{"compound": "monoclinic HfO2", "space_group": "P21/c, monoclinic", "system": "H interstitial next to the N interstitial, net spin 1 μB at charge +3 and 0 μB at charge +2, in a metastable form at charge +2", "method": "r2SCAN meta-GGA", "remark": "the pair isn't bound at some charges", "mass-weighted displacement ΔQ between the charge states (+3/+2) [amu^½ Å]": 3.46, "largest displacement of an atom between the charge states (+3/+2) [Å]": 0.39}